Calculated properties

With r²SCAN, we obtain for the (1 0 1) surface plane of MgSrAsF (P4/nmm) (As-terminated, with MgF beneath, from the bulk band edges) an electron affinity (EA) of 3.17 eV.

Calculations on the (0 1 0) surface plane of CrLa6Ge2S14 (P1) (S-terminated, with S and La beneath, from the bulk band edges) with r²SCAN yield an electron affinity (EA) of 3.80 eV.

Calculations on the (01-12) surface of Ba3(PO4)2 (R-3m) (ending in BaO over O, from the bulk band edges) with HSE yield an electron affinity (EA) of -0.69 eV.

With HSE, we obtain for the (10-14) surface plane of rhombohedral iron(III) fluoride (R-3c) (F-terminated, with FeF beneath, from the bulk band edges) an electron affinity (EA) of 6.84 eV.

Calculations on the (1 0 0) surface plane of Mg4TeSe2S (P-4m2) (Mg2Se2-terminated, with Mg2TeS beneath, from the bulk band edges) with HSE yield an electron affinity (EA) of 3.14 eV.

Calculations on the (1 1 -3) surface plane of HgKSbS3 (C2/c) (terminated by half a plane of K, with S beneath, from the bulk band edges) with HSE yield an electron affinity (EA) of 2.67 eV.

With HSE, we obtain for the (11-20) surface plane of GaInNiF6 (P312) (F-terminated, with F and F beneath, from the bulk band edges) an electron affinity (EA) of 2.67 eV.

With HSE, we obtain for the (1 0 1) surface plane of AgAsS (Pnma) (S-terminated, with Ag beneath, from the bulk band edges) an electron affinity (EA) of 4.43 eV.

With HSE, we obtain for the (0 0 1) surface plane of zinc tantalate (P4_2/mnm) (terminated by half a plane of ZnO2, with Ta beneath, from the bulk band edges) an electron affinity (EA) of 3.26 eV.

With r²SCAN, we obtain for the (0 0 1) surface plane of MgBa2Ge2O7 (P-42_1m) (terminated by 2 Ba, with 2 O beneath, from the bulk band edges) an electron affinity (EA) of -0.79 eV.

Calculations on the (0 0 1) surface plane of Zn4CdSe5 (I-4m2) (terminated by half a plane of Zn, with Se and Cd beneath, from the bulk band edges) with HSE yield an electron affinity (EA) of 3.75 eV.

Calculations on the (0 0 1) surface plane of WCoCa2O6 (P2_1/c) (terminated by 2 O, with CoW beneath, from the bulk band edges) with HSE yield an electron affinity (EA) of 2.99 eV.

Calculations on the (1 0 0) surface plane of Fe3Ca3N5 (P-1) (N-terminated, with Ca beneath, from the bulk band edges) with HSE yield an electron affinity (EA) of 1.45 eV.

Calculations on the (1 1 0) surface plane of zirconium tetrachloride (P2/c) (Cl-terminated, with Cl beneath, from the bulk band edges) with HSE yield an electron affinity (EA) of 4.11 eV.

With r²SCAN, we obtain for the (0 0 1) surface plane of Zr3HfO8 (I-42m) (terminated by 2 O, with HfZr beneath, from the bulk band edges) an electron affinity (EA) of 3.52 eV.

With HSE, we obtain for the (010) surface of BiScO3 (C2/m) (ending in BiScO3 over BiScO3, from the bulk band edges) an electron affinity (EA) of 2.06 eV.